First-principles data

Formula  Symmetry  Method  E_f [eV atom⁻¹]
Cu₂₈SiO₄  P-43m, no. 215  r2SCAN  -0.2